DFT results

With r2SCAN+rVV10, we obtain for Cs3RbCdCr3Br12 (R-3) a total magnetic moment per atom of 0.60 μB/atom.

Calculations on Ti3O2 (I4/mmm) with r2SCAN+U yield a volume of 11.3 Å^3/atom.

Calculations on BaYO(BO3) (P-6) with r²SCAN yield a volume of 14.5 Å^3/atom.

With r²SCAN, we obtain for Dy2Mo3Si4 (P21/c) a volume of 16.7 Å^3/atom.

With r2SCAN+rVV10, we obtain for the (10-1) surface of HfTiMnNiSi2 (P21/m) an electron work function of 3.93 eV.

With HSE06, we obtain for SrHgSb2O7 (P4122) a heat of formation of -1.61 eV/atom.

Calculations on MoIrAl3 (P-62m) with r²SCAN yield a calculated E_g of 0.00 eV.

Calculations on Fe4Al (I4/m) with r²SCAN yield a volume of 12.2 Å^3/atom.